Simulation summary

Q: What does r²SCAN+U give for CrGeSbO₆ (#102)?
A: The EFG tensor eigenvalue Vzz for Cr is 1.28 ×10²¹ V/m², the Cr-site field-gradient asymmetry parameter is 0.20, the unsigned quadrupole coupling constant (QCC) of Cr is 4.65 MHz, the position of the highest-frequency peak in the chromium NQR spectrum is 2.34 MHz, the EFG tensor eigenvalue Vzz for Ge is -2.63 ×10²¹ V/m² and the Ge-site field-gradient asymmetry parameter is 0.19.

Q: What does r²SCAN+U give for 3R-silver chromite?
A: The EFG tensor eigenvalue Vzz for O is 3.65 ×10²¹ V/m², the O-site field-gradient asymmetry parameter is 0.00, the unsigned quadrupole coupling constant (QCC) of O is 2.26 MHz and the position of the highest-frequency peak in the oxygen NQR spectrum is 0.678 MHz.